Computed values

4H-SiC, v_Si, 4H polytype, charge -1, spin 3/2, on the hexagonal site of Si, about C3v symmetry, nucleus: Si with 4 C at 1.83 to 1.91 Å, 1.83 Å from the atom with the most spin, mean of 9 alike / HSE (remark: the isotropic part lacks core polarization) / isotropic hyperfine constant a(²⁹Si) 8.93 MHz / ²⁹Si anisotropic HFCC A_aniso (A∥ = A_iso + 2A_aniso) -0.23 MHz
Si, Mg_Si, charge +1, spin 3/2, about Td symmetry, nucleus: Si with 4 Si at 2.35 to 2.36 Å, 5.93 Å from the atom with the most spin, mean of 12 alike / PBEsol on HSE06 geometries (remark: a mean over unlike nuclei or directions; the isotropic part lacks core polarization) / isotropic hyperfine constant a(²⁹Si) -3.69 MHz / ²⁹Si anisotropic HFCC A_aniso (A∥ = A_iso + 2A_aniso) -1.41 MHz
α-quartz SiO₂, Mg_Si, charge -1, spin 1/2, about C1 symmetry, nucleus: Si with 4 O at 1.60 to 1.62 Å, 3.5 Å from the atom with the most spin / DD-PBE0 on HSE06 geometries (remark: HSE06, which gave the structure, may spread the hole too far; the isotropic part lacks core polarization) / isotropic hyperfine constant a(²⁹Si) 1.82 MHz / ²⁹Si anisotropic HFCC A_aniso (A∥ = A_iso + 2A_aniso) -0.39 MHz
β-Si3N4 [P63/m], Pt on Si's site, charge +1, spin 1/2, about Cs symmetry, nucleus: Si with 4 N at 1.71 to 1.74 Å, 3.15 Å from the atom with the most spin / HSE (remark: the isotropic part lacks core polarization) / isotropic hyperfine constant a(²⁹Si) -5.99 MHz / ²⁹Si anisotropic HFCC A_aniso (A∥ = A_iso + 2A_aniso) -1.60 MHz